crystal	space group	case	theory	remark	result	experimental value
BiVO(PO4)	P-1, no. 2	T/K = 300	r²SCAN+U	-	ω at 50% κph accumulation 43 cm^-1; ω at 90% κph accumulation 157 cm^-1	-
YMoN3	P21/m, no. 11	-	r2SCAN meta-GGA	-	one-dimensional r.m.s. amplitude of vibration of yttrium atoms at 0 K 0.036 Å; one-dimensional r.m.s. amplitude of vibration of molybdenum atoms at 0 K 0.031 Å; one-dimensional r.m.s. amplitude of vibration of nitrogen atoms at 0 K 0.056 Å	-
Zr3NiO	Cmcm, no. 63	-	r2SCAN meta-GGA	-	ħω_max 52 meV	-
scandium zirconate	P1, no. 1	-	r2SCAN meta-GGA	-	ε∞ 4.61; ionic dielectric constant 20.3; refractive index (RI) 2.15; birefringence magnitude 0.037; reflectance in the transparent region below the gap 0.133; electronic part of the polarisability (αel) 29.1 Å³ per formula unit	-
Y2Cu2O2TeSe	P4mm, no. 99	-	HSE06+SOC	-	undoped electrical conductivity over relaxation time along the a axis at 900 K 6.7e-05 ×10¹⁸ per Ω m s; intrinsic electrical conductivity in the c direction divided by the relaxation time at 900 K 1.8e-05 ×10¹⁸ per Ω m s	-
Sr9Cu2Zn4O14	C2/m	holes	r²SCAN+SOC	The holes are so heavy that they may hop rather than move in bands, which the calculation assumes	thermoelectric power at 600 K and a carrier density of 1e+18 cm⁻³ 769 μV/K; thermoelectric power at 600 K and a carrier density of 1e+19 cm⁻³ 571 μV/K; thermoelectric power at 600 K and a carrier density of 1e+20 cm⁻³ 373 μV/K; thermoelectric power at 600 K and a carrier density of 1e+21 cm⁻³ 178 μV/K	-
Ca2RhNbO6	P21/c	at 600 K	r2SCAN meta-GGA	-	size of cubic forces relative to harmonic forces in per cent for classical thermal motion 22; four-phonon scattering as a percentage of all scattering of heat-carrying phonons 12; 100 × κC/(κP + κC) 22	-
Ba2BiScO5	Cmc21, no. 36	electrons in the conduction band	r²SCAN+SOC	-	thermoelectric power at 300 K and a carrier density of 1e+18 cm⁻³ -602 μV/K; thermoelectric power at 300 K and a carrier density of 1e+19 cm⁻³ -404 μV/K; thermoelectric power at 300 K and a carrier density of 1e+20 cm⁻³ -211 μV/K; thermoelectric power at 300 K and a carrier density of 1e+21 cm⁻³ -62 μV/K	-
CuCdAlS3	Cm, no. 8	p-type conduction	r²SCAN+SOC	The undoped crystal's own electrons and holes change the coefficient by 10 μV/K or more up to 10¹⁸ per cm³ at 900 K, and the second set's often at heavier doping and lower temperature too. Those values hang on the gap, and on giving electrons and holes the same relaxation time. r2SCAN usually makes a gap too narrow. HSE06 gives these bands a gap of 1.93 eV	thermoelectric power at 900 K and a carrier density of 1e+18 cm⁻³ 649 μV/K; thermoelectric power at 900 K and a carrier density of 1e+19 cm⁻³ 516 μV/K; thermoelectric power at 900 K and a carrier density of 1e+20 cm⁻³ 319 μV/K; thermoelectric power at 900 K and a carrier density of 1e+21 cm⁻³ 127 μV/K	-
Ag3SiF7	Cm, no. 8	-	r2SCAN meta-GGA	signs depend on the cell's orientation	e31 component of the piezoelectric stress tensor -0.01 C m⁻²; e32 component of the piezoelectric stress tensor -0.17 C m⁻²; e33 component of the piezoelectric stress tensor -0.35 C m⁻²; e35 component of the piezoelectric stress tensor 0.25 C m⁻²	-
calcium squarate	I41/amd, no. 141	electrons in the conduction band	r²SCAN+SOC	-	thermoelectric power at 900 K and a carrier density of 1e+18 cm⁻³ -799 μV/K; thermoelectric power at 900 K and a carrier density of 1e+19 cm⁻³ -600 μV/K; thermoelectric power at 900 K and a carrier density of 1e+20 cm⁻³ -402 μV/K; thermoelectric power at 900 K and a carrier density of 1e+21 cm⁻³ -206 μV/K	-
barium tetragermanate	P321, no. 150	electrons in the conduction band	r²SCAN+SOC	-	thermoelectric power at 300 K and a carrier density of 1e+18 cm⁻³ -371 μV/K; thermoelectric power at 300 K and a carrier density of 1e+19 cm⁻³ -184 μV/K; thermoelectric power at 300 K and a carrier density of 1e+20 cm⁻³ -52 μV/K	-
CdAs2	I4122	electrons	r²SCAN+SOC	The undoped crystal's own electrons and holes change the coefficient by 10 μV/K or more up to 10¹⁸ per cm³ at 900 K, and the second set's often at heavier doping and lower temperature too. Those values hang on the gap, and on giving electrons and holes the same relaxation time. r2SCAN usually makes a gap too narrow. HSE06 gives these bands a gap of 0.93 eV	highest power factor normalised by the relaxation time at 300 K 4.9 ×10¹⁰ W/(m K² s); highest power factor normalised by the relaxation time at 600 K 15 ×10¹⁰ W/(m K² s); highest power factor normalised by the relaxation time at 900 K 28 ×10¹⁰ W/(m K² s)	-
α-Ta3Ge	-	-	r2SCAN meta-GGA	-	mean Ta on-site force constant 196 N/m; mean Ge on-site force constant 233 N/m	-
Ca2GaNbO6	C2/m	-	r2SCAN meta-GGA	without LO-TO splitting	highest Γ-point phonon frequency 827 cm^-1	-
ZnNi2O4	I41/a, no. 88	T/K = 300	r²SCAN+U	-	ω at 50% κph accumulation 74 cm^-1; ω at 90% κph accumulation 206 cm^-1	-
Rb2S3	Cmc21	at 300 K	r²SCAN+rVV10	-	lattice thermal conductivity (kL) 0.88 W/(m·K); κL (isotopically pure) 0.88 W/(m·K); lattice contribution to the thermal conductivity with 100 nm grains 0.72 W/(m·K); phononic thermal diffusivity 0.67 mm²/s; isochoric heat capacity per unit volume 1.31 MJ/(m³ K); heat-capacity-weighted relative anharmonic linewidth (% of phonon frequency) 5.1	-
fluorite-type AuIn2	-	-	r2SCAN meta-GGA	-	NN Au–In separation 2.85 Å	-
tin monoxide	Pca21, no. 29	-	r²SCAN and r²SCAN+rVV10	-	ε∞ 6.18; ionic dielectric constant 5.41; refractive index (RI) 2.49; birefringence magnitude 0.038; reflectance in the transparent region below the gap 0.182; electronic part of the polarisability (αel) 5.75 Å³ per formula unit	SnO (P4/nmm): refractive index = 2.78 (at 589 nm)
Mg4ZnSe5	R3m, no. 160	T/K = 300	r²SCAN+rVV10	-	lattice thermal conductivity (kL) 14 W/(m·K); κL (isotopically pure) 15 W/(m·K); lattice contribution to the thermal conductivity with 100 nm grains 7.5 W/(m·K); phononic thermal diffusivity 9.0 mm²/s; isochoric heat capacity per unit volume 1.51 MJ/(m³ K); heat-capacity-weighted relative anharmonic linewidth (% of phonon frequency) 0.72	-
cubic double perovskite Ba2YIrO6	-	-	DFT (PBEsol)	-	electronic mean free path λ at T = 300 K weighted by contribution to the current 6.0 nm; current polarization (j_maj − j_min)/(j_maj + j_min) -100 %	-
Ba2YInTe5	Cmc21	holes	r²SCAN+SOC	The undoped crystal's own electrons and holes change the coefficient by 10 μV/K or more up to 10¹⁸ per cm³ at 900 K, and the second set's often at heavier doping and lower temperature too. Those values hang on the gap, and on giving electrons and holes the same relaxation time. r2SCAN usually makes a gap too narrow. HSE06 gives these bands a gap of 1.14 eV	thermoelectric power at 900 K and a carrier density of 1e+18 cm⁻³ 414 μV/K; thermoelectric power at 900 K and a carrier density of 1e+19 cm⁻³ 423 μV/K; thermoelectric power at 900 K and a carrier density of 1e+20 cm⁻³ 236 μV/K; thermoelectric power at 900 K and a carrier density of 1e+21 cm⁻³ 76 μV/K	-
TcH3C2O2Cl2	P-1, no. 2	-	r²SCAN+rVV10	-	mean Tc on-site force constant 421 N/m; mean H on-site force constant 225 N/m; mean C on-site force constant 841 N/m; mean O on-site force constant 429 N/m; mean Cl on-site force constant 94 N/m	-
Ti2(PO4)3	R-3c	-	r2SCAN meta-GGA	-	root-mean-square displacement of titanium along the c axis at 298 K 0.078 Å; rms displacement of Ti perpendicular to c at 298 K 0.077 Å; root-mean-square displacement of phosphorus along the c axis at 298 K 0.080 Å; rms displacement of P perpendicular to c at 298 K 0.074 Å; root-mean-square displacement of oxygen along the c axis at 298 K 0.115 Å; rms displacement of O perpendicular to c at 298 K 0.117 Å	-